Within CCSD(T)//ωB97X-D3(BJ), the OH⁻ + Sb(OH) fragmentation channel in DEA to gaseous Sb(OH)2 (remark: not checked against measurements) is found to have a minimum energy thermochemically required for the reaction at 0 K of 1.62 eV.
Li_i in ZnInGaO4 (space group R3m) (ordered approximant, net defect charge +1 e, 1×10²⁶ defects/m³, e-ph scattering omitted) was studied in HSE06 (partly with r2SCAN force constants) + T-matrix and Boltzmann transport (remark: the same calculation in r2SCAN missed its lab check on dopants that give free carriers; the defect's scattering is probably a little low; the real, disordered material conducts heat much less well), where its defect contribution to the mean phonon scattering rate at 0.5 THz equals 0.011 ns⁻¹, its defect contribution to the mean phonon scattering rate at 1 THz equals 0.18 ns⁻¹, its defect contribution to the mean phonon scattering rate at 1.5 THz equals 1.0 ns⁻¹, its defect contribution to the mean phonon scattering rate at 2 THz equals 3.5 ns⁻¹, its defect contribution to the mean phonon scattering rate at 3 THz equals 43 ns⁻¹ and its defect contribution to the mean phonon scattering rate at 4 THz equals 60 ns⁻¹.
Within RPBE//rev-vdW-DF2, Ru(0001) with adsorbed CHICO (remark: the same calculation in rev-vdW-DF2 missed its lab check on binding energies; some starts fell apart, so it may be short-lived) is found to have a harmonic Gibbs free energy of adsorption at 10 Pa and 200 °C of -0.40 eV, a harmonic Gibbs free energy of adsorption at 10 Pa and 300 °C of -0.10 eV and a harmonic Gibbs free energy of adsorption at 10 Pa and 400 °C of 0.19 eV.
cyclo[C(CH2CH3)CH2CH2CH2CH2CH2]* → cyclo[C(CH2CH3)CH2CH2CH2CH2CH]* + H* on Mo(110) was studied in harmonic transition-state theory on rev-vdW-DF2 (remark: this method missed its lab check on barriers), where its lg(k_fwd/s⁻¹) at 200 °C equals 12.2, its lg(k_fwd/s⁻¹) at 300 °C equals 12.4, its lg(k_fwd/s⁻¹) at 400 °C equals 12.6 and its log10 of the site-normalized backward rate constant in s⁻¹ at unit coverages, 300 °C equals 4.7.
Within r2SCAN-D4/SMD//B3LYP-D4, the Ge(SiH3)(OH)2-SiH3 + 2 HF reaction (aqueous, Ge-Si cleavage, SiGe cluster model) (reactants plus 3 explicit H2O, preformed etchant complex conc. 1 M, direct non-adduct route) (remark: this method missed its lab check; the change with temperature is unreliable; ωB97M-V's barriers for Ge and SiGe are far above those from measured etch rates) is found to have a common logarithm of the transition-state theory (TST) rate per bond per second with 1 molar pre-associated etchant at 80 °C of -9.9.
the bond scission of adsorbed WO2I2 that gives WO2I* and I* on tungsten (110) was studied in harmonic transition-state theory on optB88-vdW//rev-vdW-DF2 (remark: the same calculation in rev-vdW-DF2 missed its lab check on barriers), where its lg(k_fwd/s⁻¹) at 200 °C equals 10.4, its lg(k_fwd/s⁻¹) at 300 °C equals 10.8, its lg(k_fwd/s⁻¹) at 400 °C equals 11.0, its log10 of the site-normalized backward rate constant in s⁻¹ at unit coverages, 300 °C equals 10.5 and its log10 of the reactive sticking probability at 300 °C equals 0.0.
Within r2SCAN+rVV10, the ligand transfer F* + Hhfac → hfac* + HF, which hands hfac to a top Al atom (originally bonded to 2 O and 2 F) on fluorinated alpha-Al2O3(0001), 10.2 F/nm² (surface area of 1.37 nm² per cell) (remark: this method missed its lab check on barriers; the starting site has a lower form) is found to have an intrinsic activation energy (relative to the adsorbed reactant) of 0.69 eV, a transition state energy with respect to the separated reactants of -0.68 eV, a reverse barrier height referenced to the adsorbed products of 0.30 eV and an overall activation barrier including product desorption (maximum energy increase from any state to a subsequent one) of 0.69 eV.
Within LAK on r2SCAN geometries, an O atom (bonded to 3 In and 1 Zn; 3.89 Å from the defect) at interstitial H (charge -1; as a hydroxyl; nearest metals Zn at 2.3 Å, Zn at 2.4 Å, In at 2.5 Å, Zn at 2.8 Å and Zn at 3.1 Å) in a-In–Ga–Zn–O with cation ratio In:Ga:Zn = 1:1:2 (remark: such values missed their lab check; a learned potential made the glass; metals trap two of the electrons, and in HSE06 such forms are almost never as stable as charge +1) is found to have an electric quadrupole coupling constant C_Q of the O-17 nucleus of -2.61 MHz.